DFT results

iridium (Ir) (#225), compression ∥ [100], all other σij = 0; r2SCAN meta-GGA (remark: past the first instability in r2SCAN); shortest interatomic distance d(Ir–Ir) at the highest stress for pairs that were neighbours before straining 2.63 Å; largest separation of initially neighboring iridium atoms at the highest stress reached 2.89 Å